{"compound": "LiNbO3-type MgTiO3", "system": "-1% (0001) biaxial strain", "method": "HSE06", "lattice strain perpendicular to the (0001) planes [%]": 0.691}
{"compound": "rhombohedral W2S3Se", "space_group": "R3m", "system": "-3.6% (0001) biaxial strain", "method": "r²SCAN+D3(BJ)", "lattice strain perpendicular to the (0001) planes [%]": 1.896}
{"compound": "trigonal Nb2Re2S5Te3", "space_group": "P3m1", "system": "-1% (0001) biaxial strain", "method": "r²SCAN+D3(BJ)", "lattice strain perpendicular to the (0001) planes [%]": 0.672}
{"compound": "In4Al2P5As", "space_group": "P3m1", "system": "+1.6% biaxial strain in the (0001) plane", "method": "HSE06", "lattice strain perpendicular to the (0001) planes [%]": -0.847}
{"compound": "CdCu7O8", "space_group": "P3m1", "system": "-1% biaxial strain in the (0001) plane", "method": "r2SCAN", "lattice strain perpendicular to the (0001) planes [%]": 1.039}
{"compound": "hexagonal Sr2PtCu", "space_group": "P63/mmc", "system": "+1.5% (0001) biaxial strain", "method": "r2SCAN", "lattice strain perpendicular to the (0001) planes [%]": -0.584}
{"compound": "trigonal W4Se5Te3", "space_group": "P3m1", "system": "-1% (0001) biaxial strain", "method": "r²SCAN+D3(BJ)", "lattice strain perpendicular to the (0001) planes [%]": 0.423}
{"compound": "hexagonal La3IrNi2Pb3", "space_group": "P-62m", "system": "-1.5% (0001) biaxial strain", "method": "r2SCAN", "lattice strain perpendicular to the (0001) planes [%]": 1.478}
{"compound": "rhombohedral Sc4Se3Te3", "space_group": "R-3m", "system": "-0.75% (0001) biaxial strain", "method": "HSE06+D3", "lattice strain perpendicular to the (0001) planes [%]": 0.383}
{"compound": "GaAs5Se6Te3", "space_group": "P3m1", "system": "-3% biaxial strain in the (0001) plane", "method": "r²SCAN+D3(BJ)", "lattice strain perpendicular to the (0001) planes [%]": 3.102}
{"compound": "rhombohedral Mn2PdNiSb2", "space_group": "R3m", "system": "+1% (0001) biaxial strain", "method": "PBEsol", "lattice strain perpendicular to the (0001) planes [%]": -0.967}
{"compound": "trigonal W2Si", "space_group": "P-31m", "system": "+1% (0001) biaxial strain", "method": "r2SCAN", "lattice strain perpendicular to the (0001) planes [%]": -1.215}